First-principles data

Sc2Se2S (C2/m) | r²SCAN | energy separation between the two highest valence bands: 0.09 eV
KSb (P21/c) | r²SCAN+rVV10 | energy separation between the two highest valence bands: 0.00 eV